First-principles data

| crystal | space group | case | theory | remark | result |
|---|---|---|---|---|---|
| OH- and H-passivated Si(100)-2×1 (one of each per dimer, OH lining one side of the row and H the other) | - | surface Si atom (bonded to H and 3 Si; 2.9 Å below the adsorbate-free surface's top heavy atom) beside reacted H2O2 (split into 2 × OH (on Si)), adsorbate coverage of 0.85 per nm² | r2SCAN ΔSCF on r2SCAN+rVV10 geometries | other products may be lower | core-level Si 2p3/2 binding energy (from the vacuum level of the adsorbate-free surface, calibrated to one measured line) 103.45 eV; core-level Si 2p3/2 binding-energy shift (relative to the substrate's own line) -0.12 eV; initial-state part of the Si 2p3/2 shift (relative to the substrate's own line) -0.40 eV; final-state (screening) part of the Si 2p3/2 shift (relative to the substrate's own line) 0.28 eV |
| Ge substituting for one Rh atom at a depth of 1.2 Å in Rh(110) | - | - | RPBE on rescaled rev-vdW-DF2 geometries | the same calculation in rev-vdW-DF2 missed its lab check on pure metals | substitution energy (Ge taken from solid Ge, Rh returned to solid Rh) -1.15 eV; segregation energy (from the like site 5.2 Å deep, negative if this site is favored) -0.40 eV |
| amorphous InGaZnO4 (cooled at 270 K/ps) | - | O atom (bonded to 1 In, 1 Ga and 2 Zn; to 1 In, 1 Ga and 1 Zn without the defect; 3.74 Å from the defect) at interstitial H (charge -1; as a hydroxyl; nearest metals Zn at 2.4 Å, Zn at 2.5 Å, Ga at 2.5 Å, Zn at 2.9 Å and Zn at 3.1 Å) | r²SCAN | such values missed their lab check; a learned potential made the glass; metals trap two of the electrons, and in HSE06 such forms are almost never as stable as charge +1 | quadrupole coupling C_Q of ¹⁷O 1.82 MHz; field-gradient asymmetry η 0.77 |
| the reaction H2* + Cl* → HCl* + H* on Ir(111) precovered with 5.8 I per nm² | - | 1.03 nm² cell | RPBE//rev-vdW-DF2 | - | reverse activation barrier from the separately adsorbed products 0.84 eV |
| Ru(0001) (clean surface) | - | reaction Ru(EtCp)(dmpd) → C14H19Ru* + H* (by C-H scission; Ru(EtCp)(dmpd) = (2,4-dimethylpentadienyl)(ethylcyclopentadienyl)ruthenium) at a full inhibitor layer of (dimethylamino)trimethylsilane (bound by SiMe3(NMe2) → SiC5H14N* + ½ H2; 1.9 per nm²), less one molecule per cell,, at a gas pressure of 10 Pa, in a 1.57 nm² simulation cell | transition-state theory on r2SCAN+rVV10 | not checked against measurements; an unconfirmed saddle; with estimated vibrations | log10 of the reverse rate constant in s⁻¹ (250 °C) 4.9; log10 of the reaction probability per collision (250 °C) 0.0 |
| P–Sn pair (neutral atoms, isolated) | - | in the lowest electronic state located | scalar-relativistic r2SCAN | - | highest occupied orbital energy (0.6 Å apart) -2.63 eV; highest occupied orbital energy (0.7 Å apart) -3.23 eV; highest occupied orbital energy (0.8 Å apart) -3.20 eV; highest occupied orbital energy (0.9 Å apart) -3.49 eV; highest occupied orbital energy (1 Å apart) -3.74 eV; highest occupied orbital energy (1.1 Å apart) -3.95 eV |
| β-Si3N4 | P63/m | interstitial O, charge -1, spin 1/2, about Cs symmetry, nucleus: Si with 4 N at 1.72 to 1.74 Å, 2.82 Å from the atom with the most spin, mean of 2 alike | DD-PBE0 on HSE06 geometries | this charge is never the stable one | net spin on the atom (in its Voronoi cell) -0.001 electrons |
| monoclinic hafnia | - | Moᵢ, charge +2, spin 1, about Ci symmetry, nucleus: Hf with 7 O at 2.03 to 2.23 Å, 3.83 Å from the atom with the most spin, mean of 2 alike | HSE | the ground state is unsure | net spin on the atom (in its Voronoi cell) 0.005 electrons; net d spin on the atom (in its PAW sphere) 0.005 electrons |
| amorphous Al₂O₃ with 7.2×10¹⁴ OH/cm² | - | reaction O-H* + Mo(PhEt)2 → O-Mo(PhEt)(PhEt·H)* (Mo(PhEt)2 = bis(ethylbenzene)molybdenum) at a full inhibitor layer of butylphosphonic acid (bound by BuPO3H2 + OH* → PC4H10O3* + H2O; 5.4 per nm²), at a gas pressure of 10 Pa, in a 1.11 nm² simulation cell | transition-state theory on r2SCAN+rVV10 | not checked against measurements; a surface atom is drawn up, over an unknown barrier; crowded by its periodic images; from a constrained structure, not a true saddle; one patch of a glass that a learned potential made; the reference layer relaxed to a lower form; the slab has a lower form; with estimated vibrations | log10 of the prefactor of the reaction from the adsorbed state in s⁻¹ (250 °C) 12.2; log10 of the rate constant of the reaction from the adsorbed state in s⁻¹ (250 °C) -142.3 |
| hydroxylated β-Ga2O3(010), with 5.8 terminal OH and 5.8 bridging OH per nm² | - | reaction OH* + CF3COOH → O2CCF3* + H2O (surface group's replacement), 1.37 nm² cell | rev-vdW-DF2//r2SCAN+rVV10 | not checked against measurements | adsorption energy before reaction (negative if bound) -0.97 eV; reaction energy (from the separated reactants to the separated products) -0.45 eV; reaction energy (from the separated reactants to the separated products, at the best site found) -0.55 eV; reaction energy (from the separated reactants to the adsorbed products, before desorption) -1.23 eV; desorption energy of the gaseous product 0.78 eV |
| AuAl | #11 | Al_{Au}, site symmetry m, multiplicity 2, lowest of such forms found, monoclinic angle β = 92° | r²SCAN | - | relaxation volume (96-site supercell) 1.1 Å³; Bader charge of the antisite Al atom 0.71 e |
| AlP (aluminium phosphide) | #216 | C_Al at the (111) intrinsic stacking fault, defect charge of +1 | PBEsol on rescaled r2SCAN geometries (VASP) | not checked against measurements; uncertain by about 0.005 eV from the potential step across the fault | segregation energy (on the site nearest the fault plane, negative if bound, from the side of the polar fault on which the guest's energy is lower) 0.040 eV; segregation energy (on the lowest site near the fault, negative if bound, from the side of the polar fault on which the guest's energy is lower) -0.022 eV |